{"formula": "amorphous InGaZnO4 of low density (5.53 g/cm³)", "case": "In atom (bonded to 5 O; to 6 O without the defect; 2.47 Å from the defect) at an O vacancy (charge 0; the missing O was bonded to 2 In and 1 Ga; nearest metals In at 1.5 Å, Ga at 1.7 Å, In at 2.5 Å, Zn at 3.2 Å and In at 3.5 Å)", "xc": "LAK on r2SCAN geometries", "remark": "such values missed their lab check, which had only other elements; a learned potential made the glass", "quadrupole coupling C_Q of ¹¹⁵In [MHz]": 170}
{"formula": "OH-covered amorphous SiO₂ (4.1 nm⁻²)", "case": "etch step (*O)3Si(OH) + HF(g) → (*O)3SiF + H2O(g) (HF replacing OH), at one SiO₄ unit with initial-state Si–O distances of 1.59, 1.61, 1.64 and 1.65 Å, lateral cell area 1.45 nm²", "xc": "transition-state theory on rev-vdW-DF2//r2SCAN+rVV10", "remark": "r2SCAN+rVV10 missed its lab check on barriers; a lower path may exist; one patch of a glass that a learned potential made; one site of one small amorphous model; the surface is metastable, as it has a lower form", "log10 of the rate of crossing the barrier in s⁻¹ (from the gas at 1 Torr, per free site, 250 °C)": -4.8, "log10 of the rate of crossing the barrier in s⁻¹ (from the gas at 1 Torr, per free site, 600 °C)": -1.9, "log10 of the rate constant of crossing the barrier in s⁻¹ (from the adsorbed state, 25 °C)": -10.8, "log10 of the rate constant of crossing the barrier in s⁻¹ (from the adsorbed state, 250 °C)": -0.7, "log10 of the rate constant of crossing the barrier in s⁻¹ (from the adsorbed state, 600 °C)": 4.7}